formula  space group  theory  remark  hole effective mass (harmonic mean over directions) [m_0]
C6H5BrN2  P-1  HISS  doubtful  3.734